a-InGaZnO₄ model prepared by cooling at 3 K/ps, O atom (bonded to 2 Ga and 2 Zn; to 1 Ga and 2 Zn without the defect; 2.33 Å from the defect) at an O vacancy holding one H (charge +1; as H on metal; the missing O was bonded to 2 Ga and 2 Zn; nearest metals Zn at 1.6 Å, Zn at 2.2 Å, Ga at 2.3 Å, Ga at 2.6 Å and Ga at 3.5 Å) / HSE06 on r2SCAN geometries (remark: such values missed their lab check; a learned potential made the glass) / ¹⁷O quadrupole coupling constant (C_Q): -1.32 MHz